Calculated properties

Within hybrid DFT (HSE06), InV3O8 in P1, triclinic is found to have a largest absolute integrated magnetization in any V atomic sphere of 0.80 μ_B and a largest absolute integrated magnetization in any O atomic sphere of 0.10 μ_B.

Within hybrid DFT (HSE06), Pd(NH3)4Cl2·4NH3 in P21/c is found to have a calculated energy gap of 5.3 eV.

La2Mg4RuIr in Amm2, orthorhombic was studied in DFT (r2SCAN), where its G-modulus equals 21.5 GPa, its Young's modulus E equals 57.2 GPa, its Poisson's coefficient ν equals 0.33, its density equals 6.00 g/cm^3, its bulk modulus B equals 55.7 GPa and its universal anisotropic index equals 2.2.

Within DFT (r2SCAN), CoRu2Ga3 in P4/mmm, tetragonal is found to have a V/N of 13 Å^3/atom.

Within r2SCAN+U, BaCo2Si2O7 in C2/c is found to have a single-crystal elastic constant C44 of 55.5 GPa, a single-crystal elastic constant C55 of 37.0 GPa, a single-crystal elastic constant C66 of 37.4 GPa, a single-crystal elastic constant C15 of -1.5 GPa, a single-crystal elastic constant C25 of -4.5 GPa and a single-crystal elastic constant C35 of 2.0 GPa.

Ta3O2 in Aem2 was studied in DFT (r2SCAN), where its V/N equals 14 Å^3/atom.

Within DFT (r2SCAN), Y7In in Fm-3m is found to have a G-modulus of 25.1 GPa, a Young's modulus E of 63.0 GPa, a Poisson's coefficient ν of 0.25, a density of 4.86 g/cm^3, a bulk modulus B of 42.7 GPa and a universal anisotropic index of 1.2.

Within DFT (r2SCAN), ScFe3Rh4 in P4/mmm, tetragonal is found to have a bulk modulus B of 192 GPa.

Within DFT (r2SCAN), Mg2CrRh9 in P4/mmm (remark: metallic, and in good metals electrons carry most of the heat) is found to have a bulk-to-shear modulus ratio of 2.20, a longitudinal acoustic velocity of 5.74 km/s, a shear-wave speed c_s of 3.05 km/s, a mean acoustic wave velocity of 3.41 km/s, a T_Debye of 422 K and an amorphous limit of the lattice thermal conductivity of 1.1 W m⁻¹ K⁻¹.

Within DFT (r2SCAN), K3Mg(CO3)(PO4) in Pmmn, orthorhombic is found to have an effective mass of electrons of 0.60 mₑ.

Within r2SCAN+rVV10 shifted to the HSE06 gap, C10H11ClN3O4P in P-1, triclinic is found to have a refractive index at 589 nm at 35° to the c axis of 1.52, a n(589 nm) at 9° from the b axis of 1.82 and an index of refraction at 39° to the a-axis for a wavelength of 589 nm of 2.13.

C14H12Cl2OS in P1, triclinic was studied in r2SCAN+rVV10 shifted to the HSE06 gap, where its long-wavelength refractive index equals 1.79, its ion-clamped dielectric constant equals 3.21, its real refractive index (589 nm) equals 1.84, its birefringence in the long-wavelength limit equals 0.131, its Δn(589 nm) equals 0.150 and its reciprocal dispersive power equals 25.

Within r2SCAN+rVV10 shifted to the HSE06 gap, FrK2H3 in P-3m1, trigonal is found to have an energy at which direct absorption first reaches 1 per micrometre of 3.34 eV, a calculated excess of the optical onset over the energy gap of 0.08 eV, an energy at which direct absorption first reaches 10 per micrometre of 4.09 eV, a direct-transition absorption coefficient α(589 nm) of 0.00 per μm and an ideal solar cell efficiency for a 0.5 μm thick absorber with direct absorption only of 2.1 %.

Within DFT (r2SCAN), Au2GaAl6 in Immm, orthorhombic is found to have an Im ε_inter at ħω = 3 eV of 37 and an Im ε_inter at ħω = 5 eV of 5.9.

Within DFT (r2SCAN), HfAu2Zn3 in P6/mmm, hexagonal is found to have a wavelength of the reflectance dip of 420 nm and a dip reflectance of 44 %.

Within r2SCAN+rVV10, Pt2IrTe6 in C2/m, monoclinic is found to have a Pt 5d projected DOS at the Fermi level (states/eV per Pt atom) of 0.088, an Ir 5d projected DOS at the Fermi level (states/eV per Ir atom) of 0.29, a Te 5s projected DOS at the Fermi level (states/eV per Te atom) of 0.004 and a Te 5p projected DOS at the Fermi level (states/eV per Te atom) of 0.39.